Br₆Cu₂Mo (space group R3̄), lattice parameters set to Cu₂MoCl₆ values
functional: LDA
DOS near EF (about ±0.2 eV): 0.411 states/eV per atom
spin polarization P close to the Fermi level: 95.24 %
highest spin moment of any atom: 1.583 μB

CN₄NbZr₄ (space group R3m), +1.2% (0001) biaxial strain
functional: BEEF-vdW
remark: doubtful: the k-mesh, or the interpolation on it, may be too coarse
DOS near EF (about ±0.2 eV): 0.339 states/eV per atom

Hg₅S₄SeTeZn (space group Pm)
functional: PBEsol
volume per atom: 26 Å3/atom

ordered Hg₀.₂₅Cd₀.₇₅Te (space group R3m)
functional: r²SCAN
computed Eg^dir: 0.517 eV
measured: Hg0.25Cd0.75Te (alloy, F-43m): optical gap 1.03 eV (film, electrodeposited, annealed at 300 C, optical absorption)